Computed values

| Crystal | Symmetry | Method | Result |
|---|---|---|---|
| C11H12N2O2 | P-1 | r²SCAN+rVV10 | theoretical minimum direct band gap 3.12 eV |
| BaSrGe | P4/nmm | HSE06 | theoretical minimum direct band gap 0.27 eV; theoretical E_g (with SOC) 0.22 eV; theoretical E_g^dir (with SOC) 0.22 eV |
| MgHg2Se2S | Cmc2_1 | GW (G0W0@r²SCAN) | theoretical minimum direct band gap 1.47 eV; QP renormalization factor Z_VBM 0.74; Z factor at the conduction band edge 0.78; theoretical E_g (with SOC) 1.42 eV; theoretical E_g^dir (with SOC) 1.42 eV |
| C10H13CuN3O6 | P-1 | HSE06 | theoretical minimum direct band gap 3.60 eV |
| chalcopyrite ZnSiSb2 | - | GW (G0W0@r²SCAN) | theoretical minimum direct band gap 1.40 eV; QP renormalization factor Z_VBM 0.77; Z factor at the conduction band edge 0.78; theoretical E_g (with SOC) 1.06 eV; theoretical E_g^dir (with SOC) 1.24 eV |
| Cs2NaPuBr5 | Cmc2_1 | r²SCAN+U | theoretical minimum direct band gap 0.49 eV; theoretical E_g (with SOC) 0.17 eV |
| Sr2GaTiS5 | Cmc21 | r2SCAN | theoretical minimum direct band gap 0.69 eV |
| K2CeW3O12 | R-3m | r2SCAN | theoretical minimum direct band gap 2.18 eV; theoretical E_g (with SOC) 2.04 eV |